{"compound": "Pb₂ZrS₄", "space_group": "I4/mmm", "method": "r2SCAN+rVV10", "frequency of the lowest-lying optical mode [1/cm]": -104, "max. Gamma-point phonon frequency (incl. LO/TO splitting) [1/cm]": 434}